DFT results

We ran r2SCAN meta-GGA on C on Si's site with added H near the interface of nitrided SiO2 on the polar faces of 4H-SiC (interface 1, nitrided SiO2 against the Si face ((0001)) of 4H-SiC, 0.7 Å into the 4H-SiC) (remark: one site in one model; shallow levels aren't counted; the passivant doesn't stay bonded at the defect) and found that its thermodynamically stable charge state with EF at the 4H-SiC valence band maximum is 1 e and its stable charge state at the CBM of 4H-SiC is -1 e.